Compound, Space group, Theory, ΔH_f [eV per atom]
lanthanum magnesium telluride (La2Mg2Te5), "P-4m2, tetragonal", r²SCAN+rVV10, -1.5
MnGa2Si3, C2/m, DFT-r2SCAN, 0.0
intermetallic CrAg, "C2/m, monoclinic", DFT-r2SCAN, 0.2
FeRhO6S, "P-1, triclinic", r²SCAN+U+rVV10, -1.4